According to rev-vdW-DF2, Mo(CH2CHCH2)Cp(CO)2 adsorbed on Mo(110) precovered with 4.6 H per nm² (supercell area of 1.75 nm²) (remark: a bond is so stretched that an adsorbate may be little more than its pieces; an adsorbed state may be short-lived) has a net adsorbate charge (Bader partitioning of the electron density) of -2.74 e, a Δφ on adsorption of -0.80 eV and a highest harmonic vibrational frequency of the adsorbate of 3157 cm-1. At the rev-vdW-DF2 level, CHCHCHCCCO_ads on ruthenium (10-11) shows a net adsorbate charge (Bader partitioning of the electron density) of -1.27 e, a ΔΦ upon adsorption (1 adsorbate per 0.93 nm²) of -0.34 eV and a highest harmonic vibrational frequency of the adsorbate of 3064 cm-1. According to rev-vdW-DF2, Mo((CH3)3CN)2(HN(CH3)2)(N(CH3)2)N adsorbed on Mo/N-terminated β-Mo2N(001) has a net adsorbate charge (Bader partitioning of the electron density) of -1.68 e, a ΔΦ upon adsorption (1 adsorbate per 1.62 nm²) of -1.23 eV and a highest harmonic vibrational frequency of the adsorbate of 3416 cm-1. At the rev-vdW-DF2 level, a SiBrI2 surface species on C54-TiSi2(131) with Si and Ti in the outermost layer (axis lengths a < b < c) (remark: some starts fell apart, so it may be short-lived) shows a net adsorbate charge (Bader partitioning of the electron density) of -0.75 e, a ΔΦ upon adsorption (1 adsorbate per 1.11 nm²) of 0.43 eV and a highest harmonic vibrational frequency of the adsorbate of 386 cm-1. At the rev-vdW-DF2 level, CCHCHCHCO_ads on nickel (111) shows a net adsorbate charge (Bader partitioning of the electron density) of -0.97 e, a ΔΦ upon adsorption (1 adsorbate per 0.85 nm²) of -0.57 eV and a highest harmonic vibrational frequency of the adsorbate of 3061 cm-1. According to r2SCAN+rVV10, SiH3(NiPr2) on 4H-polytype SiC(0001) whose top Si atoms each carry one H (1.02 intact molecules per nm²) has a Bader net charge on the adsorbed molecule or its fragments of -0.02 e and an adsorption-induced vacuum level shift of 0.39 eV. At the rev-vdW-DF2 level, acac adsorbed on Co/Si-terminated CoSi2(110) (acac: acetylacetonate) shows a net adsorbate charge (Bader partitioning of the electron density) of -2.19 e, a ΔΦ upon adsorption (1 adsorbate per 1.21 nm²) of -0.50 eV and a highest harmonic vibrational frequency of the adsorbate of 3040 cm-1. According to r2SCAN+rVV10, HCOOH adsorbed on amorphous SiO2 with 4.1 F per nm² (coverage 0.69 per nm², intact) (remark: one small patch, and a learned potential made the glass; the surface is metastable, as it has a lower form) has a Bader net charge on the adsorbed molecule or its fragments of -0.01 e and an adsorption-induced vacuum level shift of -0.05 eV. At the r2SCAN+rVV10 level, adsorbed O atom on the bare (10-10) surface of GaN (1.01 adsorbates per nm²) shows a Bader net charge on the adsorbed molecule or its fragments of -0.75 e, an adsorption-induced vacuum level shift of 0.35 eV and a magnitude of the net Hirshfeld spin moment on the adsorbate of 0.00 μ_B. At the rev-vdW-DF2 level, SiI2N(C(CH3)(NCH(CH3)2))(CH(CH3)2)(ads) on NiSi(111) with Ni/Si surface termination shows a net adsorbate charge (Bader partitioning of the electron density) of -0.38 e, a ΔΦ upon adsorption (1 adsorbate per 1.54 nm²) of -0.92 eV and a highest harmonic vibrational frequency of the adsorbate of 3117 cm-1. According to r2SCAN+rVV10, SiH2I2 adsorbed on hydroxylated bixbyite Y2O3(111) with 3.1 × 10¹⁴ bridging OH per cm² (0.52 intact molecules per nm²) (remark: at best metastable, as a reacted form is lower in r2SCAN+rVV10) has a Bader net charge on the adsorbed molecule or its fragments of -0.03 e and an adsorption-induced vacuum level shift of 1.02 eV. At the rev-vdW-DF2 level, CH on Rh(111) with 7.9 preadsorbed O atoms per nm² (supercell area of 1.01 nm²) (remark: the layer rearranges into a higher form than its reference, and a lower one may exist; the search may have missed a lower arrangement of the layer) shows a net adsorbate charge (Bader partitioning of the electron density) of -0.17 e, a Δφ on adsorption of -0.27 eV and a highest harmonic vibrational frequency of the adsorbate of 3001 cm-1. At the rev-vdW-DF2 level, SiH2Cl on tetragonal MoSi2(112) with Si termination (remark: some starts fell apart, so it may be short-lived) shows a net adsorbate charge (Bader partitioning of the electron density) of -0.08 e, a ΔΦ upon adsorption (1 adsorbate per 1.24 nm²) of 0.17 eV and a highest harmonic vibrational frequency of the adsorbate of 2147 cm-1. At the r2SCAN+rVV10 level, adsorbed CH3CO2H on the bare (111) facet of Cu2O (0.81 intact molecules per nm²) shows a Bader net charge on the adsorbed molecule or its fragments of 0.02 e and an adsorption-induced vacuum level shift of -0.67 eV. According to rev-vdW-DF2, CH3CH(CH)NC(CH3)NCH(CH2)CH3_ads on cobalt (0001) has a net adsorbate charge (Bader partitioning of the electron density) of -1.28 e, a ΔΦ upon adsorption (1 adsorbate per 1.33 nm²) of -1.29 eV and a highest harmonic vibrational frequency of the adsorbate of 3080 cm-1. At the r2SCAN+rVV10 level, (2,4-dimethylpentadienyl)(ethylcyclopentadienyl)ruthenium adsorbed on bare monoclinic WO3(001) (coverage 0.92 per nm², intact) (remark: the gap nearly closes, so it's sensitive to the cell and method) shows a Bader net charge on the adsorbed molecule or its fragments of 0.55 e, an adsorption-induced vacuum level shift of -2.02 eV and a magnitude of the net Hirshfeld spin moment on the adsorbate of 0.54 μ_B. According to rev-vdW-DF2, Co(Me-amd) adsorbed on Co/Si-terminated CoSi(100) (Me-amd: N,N'-dimethylacetamidinate) has a net adsorbate charge (Bader partitioning of the electron density) of -0.80 e, a ΔΦ upon adsorption (1 adsorbate per 1.17 nm²) of -1.30 eV and a highest harmonic vibrational frequency of the adsorbate of 3064 cm-1. At the r2SCAN+rVV10 level, SiHCl3 adsorbed on bare cubic TaN(100), distorted (coverage 0.65 per nm², intact) (remark: partly dissociated, with a bond stretched by over 18%; the thin slab distorts; the surface is metastable, as it has a lower form; at best metastable, as a reacted form is lower in r2SCAN+rVV10) shows a Bader net charge on the adsorbed molecule or its fragments of -1.21 e and a ΔΦ of 0.58 eV. According to r2SCAN+rVV10, SiH4 adsorbate on a hydroxylated monoclinic ZrO2(001) surface with a bridging OH coverage of 7.5 per nm² (0.93 intact molecules per nm²) has a Bader net charge on the adsorbed molecule or its fragments of 0.01 e and an adsorption-induced vacuum level shift of -0.08 eV. At the r2SCAN+rVV10 level, atomic O adsorbed on TiN(111), with a full layer of NH in the places of the next N (coverage 1.08 per nm²) (remark: an idealized termination; a bond of the surface opens) shows a Bader net charge on the adsorbed molecule or its fragments of -1.00 e, a ΔΦ of 1.43 eV and a magnitude of the net Hirshfeld spin moment on the adsorbate of 0.00 μ_B. According to rev-vdW-DF2, SiBrCH3 on Si-terminated TaSi2(10-12) has a net adsorbate charge (Bader partitioning of the electron density) of -0.06 e, a ΔΦ upon adsorption (1 adsorbate per 1.53 nm²) of -0.06 eV and a highest harmonic vibrational frequency of the adsorbate of 3031 cm-1. At the r2SCAN+rVV10 level, NH3 adsorbed on Cu(100), with half a layer of Cl in fourfold hollows (c(2×2)) (coverage 0.99 per nm², intact) shows a Bader net charge on the adsorbed molecule or its fragments of 0.01 e and a ΔΦ of -0.50 eV. According to rev-vdW-DF2, P2 on the Al/Co-terminated (110) surface of CoAl has a net adsorbate charge (Bader partitioning of the electron density) of -1.24 e, a ΔΦ upon adsorption (1 adsorbate per 0.91 nm²) of 0.08 eV and a highest harmonic vibrational frequency of the adsorbate of 315 cm-1. At the r2SCAN+rVV10 level, RuCp2 adsorbed on fluorinated α-Al2O3(0001), with 15.3 bridging F per nm² (coverage 0.73 per nm², intact) shows a Bader net charge on the adsorbed molecule or its fragments of 0.02 e and an adsorption-induced vacuum level shift of -0.02 eV.